Crystal; Symmetry; Method; Result
Mg2Ta2O7; P-1; r2SCAN meta-GGA; "effective electron mass at 11° to the c direction 0.95 m_0; effective mass m_n* for electrons 17° away from [1−10] 2.1 m_0; effective mass m_n* for electrons 23° away from [110] 5.6 m_0"
RbNa2AcBr6; R3; r2SCAN+rVV10 shifted to the HSE06 gap; "optical absorption edge at 1 μm⁻¹ (direct transitions only) 5.64 eV; theoretical absorption edge offset above E_g 0.05 eV; optical absorption edge at 10 μm⁻¹ (direct transitions only) 6.16 eV; direct absorption coefficient at 589 nm 0.00 per μm; ideal PCE at 0.5 μm absorber thickness (direct transitions only) 0.0 %"
BaRhSn5; P4/mmm; r2SCAN meta-GGA; "ħω_p (intraband, unscreened) 3.54 eV; lowest unscreened intraband plasma energy over electric-field directions 3.21 eV; lowest bulk plasmon energy 12.73 eV; plasmonic quality factor −ε_1/ε_2 at 633 nm 0.17; solar absorptance α_s (opaque) 35 %; T_vis of a 10 nm film 17 %"
FePdBr₆; C2/m, No. 12; r2SCAN+U+rVV10; "CB effective mass m_n* within the layers 0.66 m_0; electron density-of-states effective mass 1.6 m_0; N_c at 300 K 5.2e+19 cm⁻³; spacing of the two lowest conduction bands in the spin channel of the CBM 0.17 eV; m_h* 0.64 m_0; in-plane m_h* 0.43 m_0"